Q: What does r2SCAN give for O guest atoms at the symmetric (11-22)[1-100] tilt boundary of hcp Ru (interstitial, 4.23 solute atoms/nm²)?
A: The shortest O-Ru contact is 1.93 Å, the Q_Bader of solute O is -1.03 e and the expansion normal to the boundary relative to the clean boundary is 0.21 Å.